Computed values

[r2SCAN+SOC] In-Al compound In5Al (Cmmm), (100) facet, 10.1 Å thick film (remark: doubtful): WF = 3.87 eV
[TM] Mg-Sc-In compound MgSc2In (Pmmm), neutral point defect Mg_i, 32-atom cell, chemical potentials of the pure elements (remark: doubtful: it includes the strain energy of another functional's geometry): E_f = 2.69 eV
[HSE06 hybrid DFT] Cs4Au2AsP (Amm2): V/N = 36.7 Å^3/atom
[r2SCAN meta-GGA] TaPdCu4 (F-43m), neutral Cu vacancy, 24-atom cell, from the pure elements: E_f = 0.94 eV